Mo2CSi in Pmm2 was studied in GGA-PBEsol, where its incompressibility equals 251 GPa.

CaCSe3 in R-3c was studied in GGA-PBEsol, where its incompressibility equals 33 GPa.

ZrMoN in P3m1 was studied in r²SCAN, where its incompressibility equals 221 GPa.

Within GGA-PBEsol, ScAlN2 in P-4m2 ((001) biaxial strain, ε = +2%) is found to have an incompressibility of 161 GPa.

cubic zinc sulphide was studied in GGA-PBEsol, where its incompressibility equals 79 GPa. When ZnS (F-43m) is measured, the bulk modulus is 76 GPa (zincblende).

Within PET-OMat-S (machine-learned potential), ScGa2AlN4 in P-4m2 is found to have an incompressibility of 162 GPa.

Within GGA-PBEsol, zincblende beryllium selenide (-2.4% uniaxial strain parallel to [110]) is found to have an incompressibility of 84 GPa. In the lab, unstrained BeSe (F-43m) shows a bulk modulus of 92.2 GPa.

Within r²SCAN, NbTa2CN2 in P-6m2 is found to have an incompressibility of 328 GPa.

Within EAM (force field), Ag2CuTi in P3m1 is found to have an incompressibility of 108 GPa.

Within MACE-MPA-0 (machine-learned potential), barium aluminum tantalate in Fm-3m is found to have an incompressibility of 160 GPa.

zinc oxide (+0.75% uniaxial strain parallel to [0001]) was studied in GGA-PBEsol, where its incompressibility equals 145 GPa. In experiments on unstrained ZnO (hexagonal, P63mc), the bulk modulus is 143.5 GPa (single crystal, 293 K, Reuss value from single-crystal elastic constants).

SrCdO2 in P4/mmm was studied in GGA-PBEsol, where its incompressibility equals 111 GPa.